Zr2TiO3 (P-62m) (gap: HSE06, wavelength: 430, period: 100, width: 30, height: 150) was studied in Meep, on r2SCAN, where its wire-grid ER (430 nm) equals 27.0 dB and its TM transmittance of the wire grid at 430 nm equals 74 %.

Experiment gives Sr3Al2O6 (Pa-3) a band gap of 6.3 eV. Sr3Al2O6 (strontium aluminum oxide) (R-3c) was studied in HSE06, where its calculated min. direct gap equals 5.06 eV, its mass density equals 4.06 g cm⁻³ and its signed distance to the hull of all other phases (positive above) equals 15 meV per atom.

Within r²SCAN, the Ca-Y-Ir compound CaYIr4 (F-43m) is found to have a magnetic moment per atom of 0.00 μ_B/atom.

Within r²SCAN, LiMgSc6Zr4N12 (Fmm2) is found to have a shear modulus of 158 GPa and a modulus of elasticity of 379 GPa.